HSE06-D3(BJ)//r²SCAN+rVV10 with a ωB97M-V cluster correction run on amorphous SiO2 with 2.1 OSiMe3 and 2.1 OH per nm², etch step (*O)3Si(OH) + HF(g) + H2O(g) → (*O)3SiF + H2O(g) + H2O(g) (HF replacing OH, with H2O as the proton's relay), at the Si that starts bonded to O at 1.60, O at 1.61, O at 1.62 and O at 1.65 Å, whose 1.62 Å bond breaks, 1.45 nm² cell (remark: r2SCAN+rVV10 missed its lab check on barriers; one patch of a glass that a learned potential made; one site of one small amorphous model) finished: forward barrier from the adsorbed state = 0.90 eV, barrier height relative to the separated reactants = -0.17 eV, transition-state energy relative to the adsorbed products = 0.91 eV, overall reaction barrier, taken as the greatest climb from any state to a later one on the energy profile including desorption = 1.07 eV
LDA run on bilayer of α-In2Se3-type In2Te3 (fourfold side down) in AbBcA BcCaB stacking, site order: bottom to top, uppercase = anion (remark: not checked against measurements; rough, as the gap is nearly or fully closed; a layer's own planes slip at some shifts, so it may keep its form only by symmetry) finished: VBM relative to the vacuum level above = -5.619 eV, CBM energy referenced to the top-surface vacuum level = -5.558 eV
r2SCAN run on HfZrO4 (hafnium zirconate) [Pc, #7], Mg–Sc defect pair (Mg_Hf–Sc_Hf), ordered alloy, ground-state structure in each charge state (remark: the pair may not be bound; not checked against measurements) finished: relaxation volume ΔV_rel of the -3 charge state, Fermi energy at the valence band edge = 4.4 Å^3, V_rel (q = -3, E_F = CBM) = -1.8 Å^3, sensitivity of the defect formation energy to biaxial tensile strain in the (001) plane, charge state -3, electron chemical potential at the VBM = -35 meV/%, dE^f/dε under [100] uniaxial tension, charge state -3, E_F = E_V = 48 meV/%
TASK run on interstitial oxygen near the SiO2/Si(111) heterointerface, 0.7 Å on the Si side of interface 1, coordinated by 2 Si at charge 0 and by 2 Si at charge -2 (remark: one site in one model; shallow levels aren't counted) finished: charge state stable for all Fermi levels in the Si band gap = 0.00 e
PBEsol on HSE06 geometries run on zinc-blende GeSi, Pt-on-Si substitution (Pt_Si), an ordered alloy, charge +1, spin 1/2, about C3v symmetry, nucleus: Si with 4 Ge at 2.40 Å, 7.8 Å from the atom with the most spin, mean of 3 alike (remark: sensitive to the k-mesh; the isotropic part lacks core polarization) finished: ²⁹Si Fermi contact term = -5.69 MHz, ²⁹Si dipolar hyperfine coupling T (A∥ = a_iso + 2T) = -1.71 MHz
optB88-vdW//rev-vdW-DF2 run on reaction dmap* + HI* → Hdmap* + I* on Cu(111), Hdmap: 1-dimethylamino-2-propanol, dmap: 1-dimethylamino-2-propoxide (remark: the same calculation in rev-vdW-DF2 missed its lab check; a lower path, on which other bonds change too, may exist) finished: transition-state energy relative to the separately adsorbed reactants = 0.38 eV
LAK on r²SCAN geometries run on amorphous In-Ga-Zn-O (In:Ga:Zn = 5:1:3), H atom (neighbours In at 1.85 Å (which has 4 O); nearest O at 2.59 and 2.70 Å) at an O vacancy with one H 2.3 Å away (charge 0; as H on metal; the missing O was bonded to 3 In and 1 Zn; the metals nearest to the vacant site are In at 1.9 Å, In at 2.0 Å, In at 2.7 Å, Zn at 2.7 Å and In at 3.4 Å) (remark: not checked against measurements; a learned potential made the glass; the structure isn't a minimum in HSE06; this form is never the stable one in HSE06) finished: isotropic part of the ¹H hyperfine tensor = 84.3 MHz, principal value of A(¹H) with the smallest magnitude = 82.5 MHz, middle eigenvalue of the ¹H hyperfine matrix (ordered by magnitude) = 83.7 MHz, principal ¹H hyperfine coupling constant of greatest magnitude = 86.8 MHz
ωB97X-D3(BJ) run on the gas-phase protolysis SiCl(CH3)2(NH2) + NH3 → SiCl(CH3)(NH2)2 + CH4 finished: reacting Si-C bond length in reactant 1 = 1.86 angstrom, Mayer bond index for the Si-C bond that reacts in the first reactant = 1.16, Hirshfeld stockholder charge of the first reactant's silicon atom = 0.41 e, H–N bond length (reacting bond, second reactant) = 1.01 angstrom, Mayer bond order of the second reactant's reacting hydrogen–nitrogen bond = 1.00
harmonic transition-state theory on optB88-vdW//rev-vdW-DF2 run on cyclo[CH2CH2CH2CH2CH2CH2CH2CH]* → cyclo[CH2CH2CH2CH2CH2CH2CHCH]* + H* on Ir(100) (remark: the same calculation in rev-vdW-DF2 missed its lab check on barriers) finished: log10 k_f(200 °C) in s⁻¹ = 11.0, log10 k_f(300 °C) in s⁻¹ = 11.3, log10 k_f(400 °C) in s⁻¹ = 11.5, log10 k_b (s⁻¹ per site, unit coverages) at 300 °C = 4.8
optB88-vdW//rev-vdW-DF2 run on the reaction Pt(acac)2(g) + 5 H2(g) → Pt(s) + 4 CO(g) + 6 CH4(g), acac: acetylacetonate (remark: this method missed its lab check, putting depositions too far uphill) finished: ΔE_el for the reaction = -1.38 eV, reaction free energy at 200 °C with each gas at 1 bar = -4.49 eV, reaction free energy at 300 °C with each gas at 1 bar = -5.19 eV, reaction free energy at 400 °C with each gas at 1 bar = -5.86 eV
LAK on r²SCAN geometries run on InN (space group P63mc) with 2.78% Te occupancy of the N sites (8.9×10²⁰ Te atoms per cm³), periodic neutral impurities, r2SCAN lattice of the undoped host, spin-orbit coupling neglected (remark: the same calculation in HSE06 missed its lab check) finished: calculated host band gap change from the same number of free electrons alone (jellium countercharge, no dopant atoms) = -0.018 eV, optical bandgap increase of the undoped host with as many excess electrons in a homogeneous neutralizing background = 1.662 eV, electron optical effective mass (undoped host, same electron concentration, jellium background) = 0.413 m₀, bare plasma energy of the jellium-doped host at the same electron density = 1.72 eV
harmonic transition-state theory on r²SCAN+rVV10//rev-vdW-DF2 run on reaction Pt(CH3)3(Cp)* → Pt(CH3)2(Cp)* + CH3* on Si-terminated PtSi(011) (axes b < a < c) precovered with 5.7 I per nm², 1.58 nm² of surface per periodic cell (remark: the same calculation in rev-vdW-DF2 missed its lab check on clean surfaces' barriers; the surface itself rearranges; may be too fast, as any rise to the separated fragments isn't counted) finished: log10 k_f(200 °C) in s⁻¹ = 0.0, log10 k_f(300 °C) in s⁻¹ = 2.2, log10 k_f(400 °C) in s⁻¹ = 3.7, log10 of the reactive sticking coefficient at 300 °C, neglecting site blocking by the layer = -11.7
HSE06 run on Si2N2O [Cmc21], N on O's site next to a vacancy of O, in its lowest form at each charge (remark: the supercell may bias an open shell's anisotropy; its two charges lie on unlike sites or axes; a charge isn't stable at this strain; not checked against measurements) finished: thermodynamic transition level ε(+1/0) relative to the valence band maximum at a hydrostatic volumetric strain of +1.5% = 2.102 eV, (+1/0) charge transition level above the VBM at +2% biaxial strain in the (001) plane = 2.610 eV, defect level E(+1/0) − E_v, uniaxially stressed along [100] to +1% strain = 2.074 eV
ωB97X-D3(BJ) run on bimolecular gas-phase exchange WHCl4 + AlH3 → WH2Cl3 + AlH2Cl finished: newly formed Al–Cl bond distance in product 2 = 2.10 angstrom, Mayer's bond order for the new aluminum-chlorine bond in the second-listed product = 1.18, Hirshfeld charge of the aluminum atom in the second product = 0.52 e
LAK on r²SCAN geometries run on amorphous In-Ga-Zn-O (In:Ga:Zn = 2:3:1), In atom (neighbours O at 2.07, 2.12, 2.15, 2.16 and 2.44 Å; H at 2.07 Å; nearest metal Zn at 3.00 Å; 2.07 Å from the defect) at an O vacancy with one H 2.3 Å away (charge 0; as H on metal; the missing O was bonded to 2 In and 1 Ga; the metals nearest to the vacant site are Ga at 1.7 Å, In at 1.8 Å, In at 2.5 Å, Ga at 2.9 Å and Zn at 3.1 Å) (remark: a learned potential made the glass; this form is never the stable one in HSE06) finished: spin-up minus spin-down s-electron count in the atomic PAW sphere = 0.010 electrons, p spin population ρ_p inside the atom's PAW sphere = 0.018 electrons, net spin of d character in the atom's projector augmented-wave sphere = 0.009 electrons
binary-encounter-Bethe (BEB) theory on G0W0 levels//ωB97X-D3(BJ) run on gaseous SnI4, name: tin tetraiodide (remark: not checked against measurements) finished: total cross section for ionization by electron impact at 70 eV = 25.1 Å², total cross section for ionization by electron impact at 100 eV = 22.7 Å², total cross section for ionization by electron impact at 200 eV = 16.2 Å², total cross section for ionization by electron impact at 500 eV = 8.74 Å², total cross section for ionization by electron impact at 1000 eV = 5.12 Å²
ωB97M-V/SMD//B3LYP-D4 run on the aqueous cleavage of the Si-Si bond of SiH2(NH2)-SiH3 (a cluster model of silicon-rich nitride) by water, 3 further explicit waters, in pure water, associative path (remark: this method missed its lab check) finished: electronic energy ΔE of the product complex referenced to the free reactants = -161.2 kJ mol⁻¹
HSE06 run on anatase titanium(IV) oxide, N-on-O substitution (N_O), total magnetic moment 2 μB for q = +3 and 1 μB for q = +2, metastable configuration at q = +3 (remark: one charge is never the lowest (negative U); one vibration describes it poorly; such values missed their lab check) finished: Huang–Rhys S of the final charge state +3 after a vertical transition at the geometry of charge state +2 = 53, effective vibrational energy ħΩ of the charge +3 state along the +3/+2 configuration coordinate = 25 meV, Huang–Rhys S of the final charge state +2 after a vertical transition at the geometry of charge state +3 = 52, effective vibrational energy ħΩ of the charge +2 state along the +3/+2 configuration coordinate = 28 meV, luminescence band width at 0 K for capture of an electron by the defect with charge +3 = 0.47 eV
transition-state theory on r²SCAN+rVV10 run on amorphous SrTiO3, reaction Sr-O + H2 → Sr-H + H-O of one molecule with one Sr-O bond, at one 2.59 Å bond picked as typical, with the attacked Sr bonded to 7 O, and the leaving O to 1 Ti and 3 Sr at angles of 89°, 97° and 110° to the bond (remark: not checked against measurements; a learned potential made the glass; other bonds change too; the search is unsure in glasses with a metal; reducing the cations instead may be far more favourable; the attacked bond doesn't fully break; no tunnelling or back reaction) finished: common logarithm of the rate constant in s⁻¹ at T = 400 °C, given a molecule neighboring the bond = 6.8, log10 of the reaction rate per bond in s⁻¹ at 400 °C, in equilibrium with the gas at 1 bar = -3.7, common logarithm of the rate constant in s⁻¹ at T = 900 °C, given a molecule neighboring the bond = 9.2, log10 of the reaction rate per bond in s⁻¹ at 900 °C, in equilibrium with the gas at 1 bar = 0.7
HSE06 run on rutile germanium(IV) oxide [P42/mnm, #136], Hg-on-Ge substitution (Hg_Ge), charge 0, spin 1, about D2h symmetry, nucleus: O with 2 Ge at 1.84 to 1.87 Å and 1 Hg at 2.08 Å, 2.08 Å from the atom with the most spin, mean of 4 alike finished: p contribution to the site's PAW-sphere spin magnetisation = 0.205 electrons
HSE06 ΔSCF on r²SCAN geometries run on amorphous In-Ga-Zn-O (In:Ga:Zn = 5:1:6), random atom, defects: none (remark: not checked against measurements; a learned potential made the glass) finished: In 3d BE shift vs. the defect-free film's In mean (average of 14 sites) = -0.06 eV, XPS binding-energy shift of In 3d from the indium average in the defect-free film (lowest value among 14 sites) = -0.38 eV, XPS binding-energy shift of In 3d from the indium average in the defect-free film (highest value among 14 sites) = 0.18 eV, 1σ spread of the In 3d core-level binding-energy shift over 14 sites = 0.17 eV, average In 3d binding energy shift of the 6 In atoms coordinated by 5 O, with respect to the In average in the defect-free film = -0.04 eV, average In 3d binding energy shift of the 8 In atoms coordinated by 6 O, with respect to the In average in the defect-free film = -0.08 eV
PW6B95-D3(BJ)//ωB97X-D3(BJ) run on reactant complex of the gas-phase protolysis WO2Cl2 + (CH3)3CNH2 → WO2((CH3)3CNH)Cl + HCl, calculated as a singlet (remark: not checked against measurements) finished: enthalpy minus the summed enthalpies of the isolated reactants, all at 298 K = -94.7 kJ mol⁻¹
HISS run on interstitial O near the interfaces of the Hf0.5Zr0.5O2/SiO2 stack on Si(001), 0.6 Å into the Si from interface 1, the upper (001) face of Si against SiO2, bonded to 2 Si at charge 0 (remark: one site in one model; shallow levels aren't counted; the defect moves or rebonds away from this site) finished: charge state stable for all Fermi levels in the Si band gap = 0.00 e
r²SCAN+rVV10 run on hexagonal MoTe2 (2H, P63/mmc) with 6.25% Br occupancy of the Te site (1.6×10²¹ Br atoms/cm³), bulk layered crystal, periodic array of neutral dopants, at the undoped r2SCAN+rVV10 lattice, site symmetry m (remark: not checked against measurements; another form is close in energy, and other methods may prefer it) finished: average first-shell distance around bromine = 2.654 angstrom, minimum nearest-neighbor bond length d_min of Br = 2.625 angstrom, longest Br nearest-neighbor bond length = 2.668 angstrom, Br off-center displacement = 0.15 angstrom, supercell magnetic moment per dopant atom = 1 μ_B, mean nearest-neighbour distance at the substitution site in the pristine host = 2.722 angstrom